Computed values

compound	symmetry	system	functional	remark	result
monoclinic HfScZr6Sb4P4	Cm, no. 8	-	rev-vdW-DF2	doubtful: it includes the strain energy of another functional's geometry	E_mix (ref. HfZr3Sb2P2 and ScZr3Sb2P2, both P3m1) -3.289 meV/atom
orthorhombic CaRhSn2	Cmcm, no. 63	(001)-oriented surface, film 7.5 angstroms in thickness	DFT-HSE06	doubtful	electron work function 3.9 eV
AcFI2	-	sheet	DFT-r2SCAN	-	E_vac − E_VBM 7.0 eV
Ba4Ca5	I4/mmm	La substituting for Ba, 1 in 12	DFT-HSE06	-	substitution energy E_sub 0.5 eV
triclinic CoPd2Sb8	P-1, no. 2	-	BEEF-vdW	-	density of states within about 0.4 eV of the Fermi energy 0.441 states/eV per atom
trigonal Ir2BiO6	P-31m, no. 162	(11-20)-oriented surface, film 10.6 angstroms in thickness	DFT-PBEsol	not the ground state; doubtful	electron work function 5.7 eV
Ni5Cu2	C2/m	-	DFT-HSE06	doubtful: the run may have ended in a false, metastable or unconverged electronic or spin state	spin polarization P close to the Fermi level -16.75 %
FeZn2Al6	P-62m	neutral Zn-on-Al antisite (13-fold site), 27-atom cell, from the pure elements	BEEF-vdW	-	E_form 0.2 eV
monoclinic YAu4	C2/m, no. 12	(100)-oriented surface, film 10.0 angstroms in thickness	DFT-HSE06	-	density of states within about 0.2 eV of the Fermi energy 0.329 states/eV per atom
orthorhombic Y6Zn5Al	Cmmm, no. 65	(010)-oriented surface, film 7.5 angstroms in thickness	DFT-r2SCAN	-	average nearest-neighbor distance ⟨d_NN⟩ 3.034 Å; separation of the film's two opposite outermost atomic planes 4.986 Å; closest atom–atom distance 3.000 Å
tetragonal V4WIr5	P4/mmm, no. 123	(101)-oriented surface, film 10.8 angstroms in thickness	DFT-HSE06	-	electron work function 4.4 eV
cubic RhAsS	P213, no. 198	(001)-oriented surface, film 11.5 angstroms in thickness	DFT-r2SCAN	-	surface formation energy 1.2 J m-2
tetragonal MgIr2O6	P42/mnm, no. 136	-	vdW-DF3-opt1	-	density of states within about 0.4 eV of the Fermi energy 0.511 states/eV per atom
tetragonal Mg2BiO4	I41/amd, no. 141	neutral vacancy on the Bi sublattice, pure-element reservoirs, 28-atom supercell	DFT-PBEsol	-	E_form 7.3 eV
Ba5Sr4	I4/mmm	neutral H interstitial, 27-atom cell, Ba-rich	DFT-HSE06	doubtful: it includes the strain energy of another functional's geometry	E_form -0.8 eV
tetragonal Sr2ZnReO6	I4/m, no. 87	-	WC	-	density of states within about 0.4 eV of the Fermi energy 0.401 states/eV per atom; spin polarization P close to the Fermi level 54.07 %; maximum site-projected spin moment 0.659 μ_B
tetragonal HfRu2Si2	I4/mmm, no. 139	(100)-oriented surface, film 4.0 angstroms in thickness	DFT-r2SCAN	-	surface formation energy 2.4 J m-2
monoclinic Cd2HgZn3Se6	Cm, no. 8	neutral Hg antisite on the Cd site (site 1 of 2), pure-element reservoirs, 36-atom supercell	DFT-r2SCAN	-	E_form 1.0 eV
monoclinic Li2In4Bi2Se3S	C2, no. 5	-	DFT-HSE06	-	average volume per atom 29 Å3/atom
tetragonal titanium trialuminide	I4/mmm, no. 139	-	optB88-vdW	-	density of states within about 0.4 eV of the Fermi energy 0.390 states/eV per atom
full-Heusler ZrFe2Si	-	neutral vacancy on the Zr sublattice, supercell size: 32 atoms	SCAN	doubtful: the moment doesn't fit the electron count, so bands are partly filled on this k-mesh	calculated energy separation between the highest filled and lowest empty states 0.000 eV
orthorhombic Ca2CdSb2	Cmc21, no. 36	-	HSE12+SOC	-	calculated energy band gap 0.9 eV
orthorhombic Au8CuIn2	Immm, no. 71	(001)-oriented surface, film 17.7 angstroms in thickness	DFT-HSE06	-	calculated energy band gap 0.0 eV
triclinic ZrTi2VS8	P-1, no. 2	neutral vacancy on the Ti sublattice (site 1 of 2), pure-element reservoirs, 36-atom supercell	DFT-PBEsol	-	E_form 5.5 eV
orthorhombic YIrGa	Pnma, no. 62	(001)-oriented surface, film 7.7 angstroms in thickness	DFT-r2SCAN	-	average nearest-neighbor distance ⟨d_NN⟩ 2.606 Å; separation of the film's two opposite outermost atomic planes 6.587 Å; closest atom–atom distance 2.508 Å
orthorhombic Pd2Al	Pnma, no. 62	Mo dopant on a Pd site (site 2 of 2), x_Mo = 12.5%	DFT-PBEsol	-	density of states within about 0.4 eV of the Fermi energy 0.554 states/eV per atom
monoclinic B7P4AsSb2	Cm, no. 8	neutral vacancy on the P sublattice (site 2 of 4), supercell size: 28 atoms	DFT-HSE06	-	calculated energy separation between the highest filled and lowest empty states 0.000 eV
monoclinic barium aluminate	P21/m, no. 11	-	mBJ	doubtful	hole conductivity effective mass (directional harmonic mean) 2.540 m_0
hexagonal Au7Cu2	P-62m, no. 189	(10-10)-oriented surface, film 13.3 angstroms in thickness	DFT-r2SCAN	-	electron work function 5.1 eV
trigonal PtAg2	P-3m1, no. 164	(10-11)-oriented surface, film 6.9 angstroms in thickness	DFT-HSE06	-	density of states within about 0.2 eV of the Fermi energy 0.328 states/eV per atom
CsAgBr2	-	slab cut parallel to the (100) plane, around 10 angstroms thick, outermost silver swapped out for lithium	DFT-PBEsol	-	average nearest-neighbor distance ⟨d_NN⟩ 2.822 Å; vertical height h between the lowest and highest atoms 8.186 Å; distance from a substituted site to the nearest host atom in the film 2.449 Å
infinite-layer LaNiO2	-	Ag dopant on a Ni site, 1-in-8 replacement	BEEF-vdW	-	density of states within about 0.4 eV of the Fermi energy 0.288 states/eV per atom; spin polarization P close to the Fermi level 0.97 %; M_tot per cell 2.207 μ_B; maximum site-projected spin moment 0.683 μ_B